First-principles data

[MACE-MPA-0 (machine-learned potential)] InAu₂Sb (No. 6), uniaxial strain ∥ [010]: -0.75%: volume = 22.7 Å³/atom
[r2SCAN] LuAlWO6 (P312): volume = 11.4 Å³/atom
[SevenNet-0 (machine-learned potential)] Sr2TaNO3 (Cmcm): volume = 15.2 Å³/atom
[EAM (force field)] Ag₂Al (No. 189): volume = 17.2 Å³/atom